{"compound": "bare, unpassivated NiSi(010) (space group No. 62, Pnma setting, b shortest)", "system": "C atom (bonded to H, 2 C and Ni; one of 8 alike) of intact adsorbed NiCp2, at a coverage of 0.89/nm²", "method": "r2SCAN on r2SCAN+rVV10 geometries", "remark": "the thin slab distorts; the surface is metastable, as it has a lower form; partly dissociated, with a bond stretched by over 18%; the hole is probably overscreened in this small cell; a charge-transfer final state, so the main line may lie higher", "net Bader charge of the core-ionized carbon atom, core-hole charge included [e]": -1.25, "Bader electron gain ΔN of the adsorbate in response to core ionization (overestimates the transferred charge)": 0.60}
{"compound": "hydroxylated (0001) surface of α-Al₂O₃ with a bridging OH density of 15.3 nm⁻²", "system": "C atom (bonded to 3 H and Zn; one of 2 alike) of intact adsorbed ZnMe2, at a coverage of 0.73/nm²", "method": "r2SCAN on r2SCAN+rVV10 geometries", "ground-state Bader charge of C [e]": -0.39, "net Bader charge of the core-ionized carbon atom, core-hole charge included [e]": -1.20, "Bader electron gain ΔN of the adsorbate in response to core ionization (overestimates the transferred charge)": 0.10, "max–min spread in initial-state C 1s chemical shifts among like atoms [eV]": 0.08}